First-principles data

formula & functional & remark & refractive index at 633 nm \\
\hline
amorphous In$_{0.83}$Zn$_{0.17}$O$_{x}$ & r²SCAN with HSE06's shift & a learned potential made the glass & 2.171 \\